Simulation summary

| formula | space group | theory | result |
|---|---|---|---|
| Na3LiPt2O6 | C2/m | r2SCAN + SOC | VB spin splitting 0.00 meV; k-linear spin-splitting coefficient of the valence band 0.00 eV Å; conduction-band spin splitting 0.00 meV; conduction-band spin-splitting coefficient α 0.00 eV Å |
| Ca5Ge3 | I4/mcm | DFT-r2SCAN | DOS at the Fermi level 0.20 per eV per atom |
| Y4Pd2Ga5 | P2/m | DFT-r2SCAN | ε2^inter(3 eV) 11; ε2^inter(5 eV) 6.9 |
| Mg14CuAl | P-6m2 | DFT-r2SCAN | calculated band gap Eg 0.00 eV |